Calculated properties

1. unsupported 8-cation-layer (110) slab cleaved from ferroelectric o-ZrO₂ (Pca21), polar c axis, coverage of 2 H₂O per 37 Å² on each face: r2SCAN+rVV10 (remark: not checked against measurements) ⟨d_M–O⟩ for surface μ_3-O 2.10 Å, mean Bader charge of 3-coordinate oxygen at the surface -1.32 e, average M–OH bond length for surface OH coordinated to 1 cation 1.99 Å, net Bader charge averaged over surface OH units each bonded to 1 metal ion -0.67 e, ⟨d_M–OH⟩ for surface μ_2-OH 2.19 Å, average Bader charge per surface OH group with 2 cation neighbors -0.70 e
2. unsupported 5-cation-layer (111) slab cleaved from ferroelectric o-HfO₂ (Pca21), c is the polar axis, O adatoms bound as peroxide, 1 per 45 Å² on each surface: r2SCAN+rVV10 (remark: not checked against measurements) mean M–(μ_3-O) bond distance on the face with positive bound charge 2.15 Å, mean QTAIM charge of O with 3 nearest-neighbour cations at the polarisation's positive face -1.33 e, mean M–(μ_4-O) bond distance on the face with positive bound charge 2.18 Å, mean QTAIM charge of O with 4 nearest-neighbour cations at the polarisation's positive face -1.34 e, mean bond length of peroxide O bound to 2 cations (at the polarization's positive face) 2.23 Å, mean Bader charge of peroxide O bound to 2 cations (at the polarization's positive face) -0.70 e
3. unsupported 5-cation-layer (111) slab cleaved from ferroelectric o-Hf₀.₅Zr₀.₅O₂ (Pca21), polar axis along c, alternating Hf and Zr planes, 6 H₂O adsorbed per 45 Å² surface cell on each side: r2SCAN+rVV10 (remark: not checked against measurements) mean M–(μ_3-O) bond distance on the face with positive bound charge 2.11 Å, mean QTAIM charge of O with 3 nearest-neighbour cations at the polarisation's positive face -1.32 e, mean M–(μ_4-O) bond distance on the face with positive bound charge 2.19 Å, mean QTAIM charge of O with 4 nearest-neighbour cations at the polarisation's positive face -1.34 e, ⟨d(M–OH)⟩ for OH bound to 1 cation on the P+ face 2.18 Å, mean q_Bader of OH bound to 1 cation (P+ surface) -0.70 e
4. free-standing wurtzite (P6_3mc) ZnO(10-10) slab with 6 cation layers, (2×1) surface cell of 34 Å², 3 H₂O adsorbed per side: r2SCAN+rVV10 (remark: not checked against measurements) ⟨d_M–O⟩ for surface μ_3-O 1.93 Å, mean Bader charge of 3-coordinate oxygen at the surface -1.26 e, ⟨d_M–O⟩ for surface μ_4-O 1.97 Å, mean Bader charge of 4-coordinate oxygen at the surface -1.27 e, average M–OH bond length for surface OH coordinated to 1 cation 1.93 Å, net Bader charge averaged over surface OH units each bonded to 1 metal ion -0.66 e